Task: estimate the DFT-HSE06 result for the Al<sub>Si</sub>-H<sub>i</sub> associate in sinoite (disilicon dinitride oxide) (most favourable atomic arrangement for each defect charge) (remark: the pair may not be bound; not checked against measurements).
Answer: lowest principal value of the elastic dipole (positive if it expands the crystal) (charge -2, Fermi level at the valence band top) 3.5 eV, middle principal value of the elastic dipole (positive if it expands the crystal) (charge -2, Fermi level at the valence band top) 14.7 eV and highest principal value of the elastic dipole (positive if it expands the crystal) (charge -2, Fermi level at the valence band top) 16.8 eV

Task: estimate the harmonic transition-state theory on rev-vdW-DF2 result for the reaction Cu(cyclo[CH2CH2CHCHCH2CHCHCH])(hfac)* → Cu(hfac)* + cyclo[CH2CH2CHCHCH2CHCHCH]* on Al/Cu-terminated η2-CuAl(001) (axes b < c < a) (hfac: hexafluoroacetylacetonate) (remark: this method missed its lab check on barriers; no saddle, and the path may rise further).
Answer: log10 of the backward rate constant in s⁻¹ (300 °C, per site at unit coverages) 9.9

Q: What does DFT-r2SCAN give for zirconium interstitial in amorphous W<sub>39</sub>Si<sub>23</sub>N<sub>38</sub> (relaxed from the largest voids, site-averaged) (remark: this method missed its lab check; a learned potential made the glass; the glass settled further at some sites; single hops understate the barrier to diffusion)?
A: The barrier of the easiest single hop is 2.00 eV and the solution energy at the easiest hop's saddle (against bulk Zr) is -0.04 eV.

Q: What does DFT-r2SCAN give for the Fe<sub>Ga</sub>-Si<sub>Ga</sub> associate in β-gallium oxide (C2/m, No. 12) (most favourable atomic arrangement for each defect charge) (remark: the supercell may bias an open shell's anisotropy; not checked against measurements)?
A: The slope of the formation energy with tensile biaxial strain in the (001) plane (charge 0) is -33 meV/% and the slope of the formation energy with tensile strain under uniaxial stress along [100] (charge 0) is -10 meV/%.

Task: estimate the r2SCAN with a full core hole result for an O atom (neighbours Ga at 1.83 Å (which has 4 O), Zn at 2.03 Å (4 O), Zn at 2.03 Å (4 O), Zn at 2.11 Å (5 O)) in non-crystalline Ga-Zn oxide of metal composition Ga:Zn = 1:2 (quenched structure 3, no defects, broadening of 1 eV, energy axis shifted so the ZnO peak matches experiment) (remark: not checked against measurements; a learned potential made the glass).
Answer: peak cross-section of the O K-edge absorption (1st of 2 peaks) 1.18 Mb and peak cross-section of the O K-edge absorption (2nd of 2 peaks) 0.47 Mb

Task: estimate the r2SCAN molecular dynamics result for the recoil ejection of AlF from the surface of fluorinated α-Al2O3(0001), with 5.1 terminal F and 5.1 bridging F per nm² (kick along the outward normal to the group AlF as a whole with ligands that it shared with its neighbours, which has 5 Al-O and 2 F-Al bonds to the surface and whose Al lies 3.24 Å below the highest atom, 1.37 nm² cell at 0 K) (remark: not checked against measurements; it probably has to squeeze past another atom; the threshold for a recoil of one of its atoms alone could be quite different).
Answer: threshold recoil energy (at which the Al leaves as AlF2) 32.6 eV

Task: estimate the DFT-r2SCAN result for the recoil ejection of Br from the surface of initially clean Mo(110) surface with Br at a coverage of 1.2 × 10¹⁴ cm⁻² (primary knock-on atom Br in the topmost position, 3 Br–Mo bonds to the slab, directed along the normal toward vacuum, 0.84 nm² cell, 0 K).
Answer: mean length of its Br-Mo bonds to the surface (before the kick) 2.70 Å, Bader charge of the kicked Br (before the kick) -0.53 e and mean Bader charge of the Mo bonded to it (before the kick) 0.08 e

Task: estimate the ωB97X-D3(BJ) (ωB97X-V for some structures) result for an intermediate along the gas-phase ligand metathesis MoCl<sub>5</sub> + Al(N(CH<sub>3</sub>)<sub>2</sub>)3 → Mo(N(CH<sub>3</sub>)<sub>2</sub>)Cl<sub>4</sub> + Al(N(CH<sub>3</sub>)<sub>2</sub>)2Cl (doublet intermediate bearing both the old and the new bond).
Answer: entropy at 298 K and 1 bar relative to the separated reactants -201.1 J/(mol K)

Q: What does DFT-r2SCAN give for Ar<sub>i</sub> in cubic scandium oxide (Ia-3, No. 206) (remark: the guest may have taken a host atom's site)?
A: The distance from the Ar atom to its nearest neighbour, Sc (charge +2) is 2.43 Å.

Task: estimate the RPBE//rev-vdW-DF2 result for the reaction Al(N(CH3)2)* → Al* + N(CH3)2* on Al/Rh-terminated RhAl(110) precovered with 15.8 Al per nm² (1.01 nm² cell) (remark: this method puts whole depositions too far uphill; the surface itself rearranges).
Answer: reaction energy (each species adsorbed separately) 0.36 eV

Task: estimate the rev-vdW-DF2//r2SCAN+rVV10 result for the etch step (*Ge)2(*GeH)Si(OH) + HF(g) + HF(g) → (*Ge)2SiF(OH) + *GeH2 + HF(g) (HF breaking the Si-Ge dimer bond, with a second HF as the proton's relay) on (OH + H)/Si<sub>0.5</sub>Ge<sub>0.5</sub>(100) (one Si–OH and one Ge–H per dimer, alternate sides of the row) (Si site, starting coordination 1 O (1.66 Å) + 3 Ge (2.39, 2.39, 2.46 Å), rupture of the 2.46 Å bond, lateral cell area 1.22 nm²) (remark: r2SCAN+rVV10 missed its lab check on barriers; a higher saddle may lie on the way; one random arrangement of the alloy).
Answer: activation barrier (from the adsorbed state) 1.46 eV, transition-state energy (relative to the separated reactants) 0.12 eV and reverse barrier (from the adsorbed products) 1.79 eV

Q: What does harmonic transition-state theory on r2SCAN+rVV10//rev-vdW-DF2 give for the reaction Cu(P(CH3)3)(acac)* → Cu(CH3C(O)CHC(CH2)O)(P(CH3)3)* + H* on Al-terminated θ-CuAl2(001) precovered with 2.7 CH3CH(CH2)CH3 per nm² (1.83 nm² cell, acac: acetylacetonate) (remark: the same calculation in rev-vdW-DF2 missed its lab check on clean surfaces' barriers; the surface itself rearranges; a bond is so stretched that an adsorbate may be little more than its pieces; the layer rearranges into a higher form than its reference, and a lower one may exist; an adsorbed state may be short-lived; it may split as it lands; the search may have missed a lower arrangement of the layer; may be too fast, as any rise to the separated fragments isn't counted)?
A: The log10 of the forward rate constant in s⁻¹ (200 °C) is -4.7, the log10 of the forward rate constant in s⁻¹ (300 °C) is -1.6 and the log10 of the forward rate constant in s⁻¹ (400 °C) is 0.6.

Q: What does PBE0-D3(BJ)//ωB97X-D3(BJ) give for the reactant complex (RC) of V(N(CH<sub>3</sub>)<sub>2</sub>)4 + CH<sub>3</sub>OH → V(N(CH<sub>3</sub>)<sub>2</sub>)3(CH<sub>3</sub>O) + HN(CH<sub>3</sub>)<sub>2</sub>, a gas-phase protolysis (doublet state) (remark: not checked against measurements)?
A: The enthalpy at 298 K relative to the separated reactants is -26.0 kJ/mol.

Task: estimate the optB88-vdW//rev-vdW-DF2 result for the reaction AlH2(acac)* → AlH(acac)* + H* on Al-terminated NiAl(100) (acac: acetylacetonate) (remark: the same calculation in rev-vdW-DF2 missed its lab check; a bond is so stretched that an adsorbate may be little more than its pieces).
Answer: activation barrier from the adsorbed reactant 0.32 eV

Task: estimate the DFT-PBEsol result for the band of the antisymmetric deformation of CH3 bonded to N (12 modes per cell) at the reacting site after the step S-H* + Hf(NMe2)4 → S-Hf(NMe2)3* + HNMe2 on Ge(100)-(2×1) with 0.5 ML SH and 0.5 ML H (one of each on every dimer, SH all on one side of the row) (slab model with a cell area of 1.3 nm²) (remark: the product may have lower forms).
Answer: harmonic wavenumber (intensity-weighted mean) 1420 cm-1

Task: estimate the HSE06 ΔSCF on r2SCAN+rVV10 geometries result for a Si atom (in C2H7O3Si; bonded to 3 O, and to O of the surface) of the adsorbed product of the step O-Si(OMe)3* + H2O → O-Si(OH)(OMe)2* + MeOH (earlier: Si(OMe)4 binds at O-H and loses OMe as MeOH) on a-SiO<sub>2</sub> (4.1 OH/nm²) (0.69 nm⁻² coverage) (remark: not checked against measurements; one small patch, and a learned potential made the glass; the surface is metastable, as it has a lower form; the product may have lower forms).
Answer: core-level Si 2p3/2 binding-energy shift (relative to Si bonded to 4 O in gaseous Si(OMe)4) 0.45 eV

Task: estimate the DFT-PBEsol result for the 8-formula-unit perovskite BaZrO<sub>3</sub> cell containing 1 Zn in place of Zr and 1 vacant O site (lowest-energy ordering found, stress-free Cm structure, pseudocubic setting with a ≤ b ≤ c, clamped single-domain response at 0 K) (remark: the same calculation in r2SCAN+rVV10 missed its lab check; the cell is polar, so this may be a frozen ferroelectric's response).
Answer: mean static permittivity 45.2, static permittivity along a 42.9, static permittivity along b 42.9 and static permittivity along c 49.8

Task: estimate the RPBE result for one adsorbed gold atom at a step with a triangular microfacet (B type) on the (0001) surface of titanium.
Answer: energy at the step's foot relative to the terrace -0.173 eV

Q: What does DFT-HSE06 give for a Si dangling bond (backed by three O) with added O near the interface of SiO2 on Si(110) (distance from interface 2 into the amorphous SiO<sub>2</sub>: 4.3 Å) (remark: one site in one model; the site was built around H, so may be tight; a lower structure may be missing; not checked against measurements)?
A: The binding energy (positive if bound) relative to a free O atom (charge 0 before and after) is 4.97 eV, the binding energy (positive if bound) relative to a free O atom (charge -1 before and after) is 6.97 eV, the binding energy (positive if bound) relative to a free O atom (Fermi level at the VBM of Si) is 4.12 eV, the binding energy (positive if bound) relative to a free O atom (Fermi level at mid-gap of Si) is 5.24 eV and the binding energy (positive if bound) relative to a free O atom (Fermi level at the CBM of Si) is 6.08 eV.

Q: What does DFT-PBEsol give for Si-for-Al substitution at the coincidence-site-lattice interface of RuAl(110) with O-terminated α-quartz SiO<sub>2</sub>(0001) (one solute per 1.26 nm² of interface, lattice-matched at 10:6 surface cells with a 0° twist, mismatch strain of 1.1% and -1% taken up by SiO<sub>2</sub>) (remark: the same calculation in r2SCAN missed its lab check; an idealized interface, with no sites tried inside the SiO2; the partner has distorted; the interface was relaxed in a higher electronic state; the conductor would break within itself first; the fracture surfaces are metastable; the bare oxygen-rich face may have a lower form)?
A: The Rice-Wang change in the work of separation per solute atom (negative if embrittling) (solute on the RuAl fracture surface) is 0.06 eV.

Task: estimate the B3LYP-D4/C-PCM result for the second transition state in the aqueous cleavage of the Ge-Ge bond of Ge(OH)2F-GeH3 (a cluster model of germanium) by OH⁻ (3 further explicit waters, etchant at 1 mol/L, associative path; at this point: Ge-Ge breaks).
Answer: Ge-Ge distance (bond to the leaving group) 3.451 Å and magnitude of the imaginary frequency 88 cm-1

Task: estimate the G0W0@ωB97X-D3(BJ)//ωB97X-D3(BJ) result for gaseous InMe2(CH2Ph) (name: (benzyl)dimethylindium) (remark: not checked against measurements).
Answer: binding energy of occupied level 2 (counted from the highest, with levels of like energy grouped) 9.1 eV, binding energy of occupied level 3 (counted from the highest, with levels of like energy grouped) 9.4 eV, binding energy of occupied level 4 (counted from the highest, with levels of like energy grouped) 10.0 eV, binding energy of occupied level 5 (counted from the highest, with levels of like energy grouped) 11.9 eV, binding energy of occupied level 6 (counted from the highest, with levels of like energy grouped) 12.2 eV and binding energy of occupied level 7 (counted from the highest, with levels of like energy grouped) 13.2 eV

Task: estimate the ωB97M-V/C-PCM//B3LYP-D4 result for Si–N bond cleavage by H<sub>3</sub>PO<sub>4</sub> together with H<sub>3</sub>O⁺ in the silicon nitride cluster model Si(NHSiH<sub>3</sub>)(NH<sub>2</sub>)<sub>2</sub>-NHSiH<sub>3</sub> in aqueous solution (explicit solvation by 3 extra waters, 1 molar etchant in preassociated form, associative channel) (remark: this method missed its lab check).
Answer: Gibbs energy of the reactant complex relative to the separated reactants (25 °C) -16.1 kJ/mol, Gibbs energy of the first transition state relative to the separated reactants (Si-O forms, 25 °C) -3.1 kJ/mol, Gibbs energy of the first intermediate relative to the separated reactants (adduct, 25 °C) -78.5 kJ/mol, Gibbs energy of the second transition state relative to the separated reactants (H transfer, 25 °C) -43.6 kJ/mol, Gibbs energy of the second intermediate relative to the separated reactants (adduct, 25 °C) -54.0 kJ/mol and Gibbs energy of the third transition state relative to the separated reactants (H transfer, 25 °C) -31.3 kJ/mol

Q: What does optB88-vdW//rev-vdW-DF2 give for the reaction hfac* + HI* → Hhfac* + I* on Cu(111) (Hhfac: hexafluoroacetylacetone (enol), hfac: hexafluoroacetylacetonate) (remark: not checked against measurements)?
A: The reaction energy (each species adsorbed separately) is -1.44 eV.

Task: estimate the ωB97X-D3(BJ) result for an intermediate in the gas-phase exchange of ligands between MoI<sub>4</sub> and Zn(C<sub>2</sub>H<sub>5</sub>)<sub>2</sub> to give Mo(C<sub>2</sub>H<sub>5</sub>)I<sub>3</sub> and Zn(C<sub>2</sub>H<sub>5</sub>)I (triplet, with both the old and the new bonds, off the path).
Answer: net spin population on the first reactant's atoms 1.92

Task: estimate the binary-encounter-Bethe (BEB) theory on Hartree-Fock orbitals with an ωB97M-V threshold result for gaseous Sn(dmae)2 (name: bis(2-dimethylaminoethoxo)tin) (remark: not checked against measurements).
Answer: electron-impact ionization rate coefficient (Maxwellian electrons, kT = 2 eV) 1.2e-15 m³/s, electron-impact ionization rate coefficient (Maxwellian electrons, kT = 3 eV) 7.4e-15 m³/s, electron-impact ionization rate coefficient (Maxwellian electrons, kT = 5 eV) 4.2e-14 m³/s and electron-impact ionization rate coefficient (Maxwellian electrons, kT = 10 eV) 2.1e-13 m³/s

Task: estimate the DFT-HSE06 result for interstitial O near the interface of Hf0.5Zr0.5O2/SiO2 on Si(001) (0.6 Å into the Si from interface 1, the upper (001) face of Si against SiO2, bonded to 2 Si at charge 0, bonded to 2 Si at charge -2) (remark: one site in one model; shallow levels aren't counted; the defect moves or rebonds away from this site).
Answer: stable charge across the gap of Si 0.00 e

Q: What does r2SCAN on HSE06 geometries give for the Al<sub>C</sub>-C<sub>i</sub> associate in cubic diamond (carbon) (charge -2, spin 1/2, about Cs symmetry, nucleus: C with 3 C at 1.32 to 1.44 Å and 1 Al at 2.04 Å, part of the defect, 1.32 Å from the atom with the most spin)?
A: The net spin on the atom (in its Voronoi cell) is -0.004 electrons.

Q: What does r2SCAN+rVV10 give for tetragonal (P42/nmc) HfO2 with Y on 3.12% of the cation sites and V on 3.12% of the cation sites (stress-free, one quasi-random Hf30YVO64 cell) (remark: the tetragonal cell is distorted, and is tetragonal only on average; the cell is held, and may deform if free)?
A: The mean Born effective charge of Y is 4.00 e, the mean Born effective charge of Hf is 5.26 e, the mean Born effective charge of V is 4.79 e and the mean Born effective charge of O is -2.60 e.

Task: estimate the harmonic transition-state theory on r2SCAN+rVV10//rev-vdW-DF2 result for the splitting of surface-bound AlI<sub>3</sub> into surface-bound AlI<sub>2</sub> and I on the Al/Ir-terminated (110) face of IrAl already carrying 7.8 adsorbed chlorine atoms per square nanometer (periodic surface cell of 1.02 square nanometres) (remark: the same calculation in rev-vdW-DF2 missed its lab check on clean surfaces' barriers; the layer rearranges into a higher form than its reference, and a lower one may exist; the barrier may be too high, as the path starts above the reactants' lowest state; the saddle is mainly another motion than the bond's breaking; may be too fast, as any rise to the separated fragments isn't counted).
Answer: log10 of the forward rate constant in s⁻¹ (200 °C) 8.0, log10 of the forward rate constant in s⁻¹ (300 °C) 8.8 and log10 of the forward rate constant in s⁻¹ (400 °C) 9.3

Task: estimate the r2SCAN-D4//ωB97X-D3(BJ) result for the gas-phase dissociative electron attachment e⁻ + Pt(MeCp)HMe2 → PtHMe2⁻ + MeCp (remark: not checked against measurements).
Answer: thermochemical threshold energy at 0 K 1.30 eV

Task: estimate the r2SCAN on HSE06 geometries result for Pt<sub>Ga</sub> in zinc-blende gallium phosphide (F-43m, No. 216) (charge +1, spin 1, about Cs symmetry, nucleus: P with 1 Pt at 2.34 Å and 3 Ga at 2.38 to 2.39 Å, 2.34 Å from the atom with the most spin) (remark: the ground state is unsure).
Answer: net spin on the atom (in its Voronoi cell) 0.269 electrons